Calculated properties

KRb2As (space group P6_3/mmc), point defect P_As, 1 out of 8
functional: PET-OMat-S (machine-learned potential)
substitution energy E_sub: 0.44 eV